Simulation summary

PBEsol run on monoclinic Mg4Pd2Sn5 (P2/m, #10), point defect Ga_{Sn} (site 2 of 3), 1 in 15 (remark: doubtful) finished: energy of substitution = 0.13 eV
r2SCAN+rVV10 run on Pt7Cu5 (C2), Ga substituting for Pt (site 3 of 5), 1 in 21 (remark: doubtful: it includes the strain energy of another functional's geometry) finished: energy of substitution = -1.24 eV
MS1 run on trigonal Pt4SSe5Te2 (P3m1, #156), point defect I_{Te} (site 1 of 2), 1 in 6 (remark: doubtful: it includes the strain energy of another functional's geometry) finished: energy of substitution = 0.96 eV
PBEsol run on hexagonal CaNb6Sn6 (P6/mmm, #191), point defect Al_{Sn} (site 2 of 3), 1 in 18 finished: energy of substitution = 0.58 eV
LDA run on tetragonal Sr2CoMoO6, point defect La_{Sr}, 1 in 6 (remark: not the ground state; doubtful: it includes the strain energy of another functional's geometry) finished: energy of substitution = -1.54 eV
LDA run on ST12 Ge, point defect Ni_{Ge} (site 1 of 2), 1 in 48 (remark: doubtful: it includes the strain energy of another functional's geometry) finished: energy of substitution = 1.35 eV
r2SCAN run on trigonal CV2 (P-3m1, #164), point defect Zr_{V}, 1 in 18 finished: energy of substitution = 1.00 eV
LDA run on monoclinic InGa4Al3N8 (Cm, #8), point defect Mg_{Al} (site 3 of 3), 1 in 9 (remark: doubtful: it includes the strain energy of another functional's geometry) finished: energy of substitution = 3.03 eV
HSE06 run on rhombohedral Sc4Ag2CuAl (R-3m, #166), point defect Zn_{Ag}, 1 in 8 finished: energy of substitution = -0.36 eV
PBEsol run on tetragonal HfNiAl5 (P4/mmm, #123), point defect Ti_{Hf}, 1 in 4 finished: energy of substitution = 0.09 eV
r2SCAN run on BaCu2O2 (I41/amd), As substituting for O, 1 in 12 finished: energy of substitution = 3.84 eV
MS1 run on tetragonal Ta5VSn2 (P-4m2, #115), point defect Sb_{Sn}, 1 in 8 (remark: doubtful: it includes the strain energy of another functional's geometry) finished: energy of substitution = -0.35 eV
r2SCAN+rVV10 run on orthorhombic NbPt2 (Immm, #71), point defect Cr_{Nb}, 1 in 9 (remark: doubtful: it includes the strain energy of another functional's geometry) finished: energy of substitution = 1.44 eV
PBEsol run on cubic Mg3CdSe4 (P-43m, #215), point defect Cu_{Cd}, 1 in 8 finished: energy of substitution = 1.90 eV
vdW-DF2 run on orthorhombic CuGe3As4 (Pmn21, #31), point defect P_{As} (site 1 of 3), 1 in 16 (remark: doubtful: it includes the strain energy of another functional's geometry) finished: energy of substitution = -0.07 eV
MACE-MPA-0 (machine-learned potential) run on alpha-Cu2As2O7, point defect N_{O} (site 1 of 4), 1 in 28 (remark: not the ground state) finished: energy of substitution = 3.62 eV
HSE06 run on triclinic Mg3Cd3S2Te4 (P1, #1), point defect Sb_{Te} (site 3 of 4), 1 in 12 (remark: doubtful: it includes the strain energy of another functional's geometry) finished: energy of substitution = 2.26 eV
MACE-MPA-0 (machine-learned potential) run on trigonal GaAl2N2As (P3m1, #156), point defect Hg_{Al} (site 3 of 4), 1 in 16 finished: energy of substitution = 5.03 eV
MACE-MPA-0 (machine-learned potential) run on monoclinic In2Ga3P2As3 (Cm, #8), point defect Ge_{In} (next to 3 As and 1 P), 1 in 6 finished: energy of substitution = 0.55 eV
LDA run on monoclinic MgPd2Cu (C2/m, #12), point defect Zn_{Cu}, 1 in 8 (remark: doubtful: it includes the strain energy of another functional's geometry) finished: energy of substitution = -0.94 eV
r2SCAN+rVV10 run on orthorhombic TiAl2 (Cmmm, #65), point defect Mo_{Al} (site 1 of 3), 1 in 24 finished: energy of substitution = 0.67 eV
PET-OMAD-S (machine-learned potential) run on LaIr2SnSb (Cmme), Ga substituting for Sn, 1 in 6 finished: energy of substitution = -0.22 eV
PBEsol run on tetragonal IrRhNi2Al4 (P4/mmm, #123), point defect Fe_{Ni}, 1 in 8 finished: energy of substitution = 0.45 eV
PBEsol run on monoclinic MgCd4S2Se3 (Cm, #8), point defect N_{S} (next to 4 Cd), 1 in 6 finished: energy of substitution = 3.71 eV
PBEsol run on orthorhombic MgPd3O6 (Cmmm, #65), point defect Ir_{Pd} (6-fold site), 1 in 12 finished: energy of substitution = -0.67 eV
vdW-DF3-opt1 run on beta-Ga2Se3, point defect In_{Ga} (site 2 of 2), 1 in 12 (remark: doubtful: it includes the strain energy of another functional's geometry) finished: energy of substitution = 0.23 eV
HSE06 run on Mg6Si2N (Fm-3m), Sn substituting for Mg, 1 in 48 (remark: doubtful: it includes the strain energy of another functional's geometry) finished: energy of substitution = 0.97 eV
PBEsol run on chalcopyrite CuGaTe2 (I-42d, #122), point defect Ge_{Cu}, 1 in 16 (remark: doubtful) finished: energy of substitution = 1.81 eV
HSE06 run on orthorhombic Al5N3O3 (Pmm2, #25), point defect P_{O} (2-fold site), 1 in 12 (remark: doubtful: it includes the strain energy of another functional's geometry) finished: energy of substitution = 6.04 eV
LDA run on monoclinic TaRu6Al5 (C2/m, #12), point defect Au_{Ru} (next to 7 Al, 6 Ru and 1 Ta), 1 in 18 (remark: doubtful: it includes the strain energy of another functional's geometry) finished: energy of substitution = -0.15 eV
r2SCAN+rVV10 run on tetragonal Rh4ZnGe2 (P4/mmm, #123), point defect Cd_{Zn}, 1 in 4 (remark: doubtful: it includes the strain energy of another functional's geometry) finished: energy of substitution = 1.51 eV
HSE06 run on InSbSe3, point defect Ti_{In} in a sheet, 1 in 4 (remark: doubtful: it includes the strain energy of another functional's geometry) finished: energy of substitution = -1.65 eV